Calculations on ordered Zn0.25Cd0.75S (Pm-3m) with SevenNet-0 (machine-learned potential) yield a highest zone-centre vibration of the computed cell of 227.2 cm⁻¹. Calculations on InWO4 (C2/m) with HSE yield a highest zone-centre vibration of the computed cell of 853.8 cm⁻¹. Calculations on HgC2N2S2 (P-1) (fixed MnC2N2S2 cell) with rVV10 yield a highest zone-centre vibration of the computed cell of 2121 cm⁻¹. Calculations on Sr4RuN4 (C2/c) with SevenNet-0 (machine-learned potential) yield a highest zone-centre vibration of the computed cell of 574.6 cm⁻¹. With r²SCAN, we obtain for Rh4Sc4TeS3 (P-43m) a highest zone-centre vibration of the computed cell of 293.2 cm⁻¹ and an energy of mixing from ScRhTe and ScRhS in the F-43m structure of 40.00 meV/atom. Calculations on Cd2Ca2Sr2As2SbP (Cm) with HSE yield a highest zone-centre vibration of the computed cell of 241.5 cm⁻¹ and an energy of mixing from SrCaCdAsSb and SrCaCdAsP in the Cmc21 structure of 14.28 meV/atom. Calculations on ordered Zr1.5Ti0.5N (Amm2) with PET-MAD-S 1.6 (machine-learned potential) yield a highest zone-centre vibration of the computed cell of 543.0 cm⁻¹ and an energy of mixing from Zr2N and Ti2N in the Pnnm structure of 37.32 meV/atom. Calculations on MnLiO2 (P2/c) with MACE-MPA-0 (machine-learned potential) yield a highest zone-centre vibration of the computed cell of 568.0 cm⁻¹. With Stillinger-Weber (force field), we obtain for Cd2ZnSe3 (Cc) a highest zone-centre vibration of the computed cell of 311.8 cm⁻¹. With r²SCAN, we obtain for Ga2SiO5 (Pnnm) a highest zone-centre vibration of the computed cell of 1064 cm⁻¹. With HSE, we obtain for In2AgCuS2Se2 (P1) a highest zone-centre vibration of the computed cell of 312.1 cm⁻¹ and an energy of mixing from AgInSSe and CuInSSe in the Cc structure of 5.780 meV/atom. With EAM (force field), we obtain for Ag4Ni (C2/m) a highest zone-centre vibration of the computed cell of 212.9 cm⁻¹. Calculations on CaN6 (P21/m) with GGA-PBEsol yield a highest zone-centre vibration of the computed cell of 2241 cm⁻¹. Calculations on CoTa5 (P2/m) with PET-OMat-S (machine-learned potential) yield a highest zone-centre vibration of the computed cell of 183.4 cm⁻¹. With GGA-PBEsol, we obtain for hexagonal La2O3 a highest zone-centre vibration of the computed cell of 532.8 cm⁻¹. Calculations on LaGdN2 (R-3m) with SevenNet-l3i5 (machine-learned potential) yield a highest zone-centre vibration of the computed cell of 471.2 cm⁻¹. With HSE, we obtain for ordered PbS0.75Te0.25 (Cmmm) a highest zone-centre vibration of the computed cell of 204.7 cm⁻¹. With SevenNet-l3i5 (machine-learned potential), we obtain for GaFeGe (P4/nmm) a highest zone-centre vibration of the computed cell of 234.0 cm⁻¹. Calculations on Ga2BaTe4 (P4/nbm) with GGA-PBEsol yield a highest zone-centre vibration of the computed cell of 233.8 cm⁻¹, a shear modulus (Hill average) of 13.59 GPa, a Young's modulus (Hill average) of 34.39 GPa, an elastic constant C11 of 38.72 GPa, an elastic constant C12 of 15.41 GPa and an elastic constant C13 of 14.18 GPa. With MACE-MPA-0 (machine-learned potential), we obtain for Ta4Sr2Ca3Ba3O18 (P-6) a highest zone-centre vibration of the computed cell of 793.1 cm⁻¹. Calculations on CdHBr (P1) with r²SCAN yield a highest zone-centre vibration of the computed cell of 4413 cm⁻¹. Calculations on InGaSbAs (P4/nmm) with GGA-PBEsol yield a highest zone-centre vibration of the computed cell of 166.6 cm⁻¹. Calculations on AsTeCl (C2/m) with HSE06+D3(BJ) yield a highest zone-centre vibration of the computed cell of 252.4 cm⁻¹. With r²SCAN, we obtain for NaKCsH2F (I4mm) a highest zone-centre vibration of the computed cell of 944.1 cm⁻¹.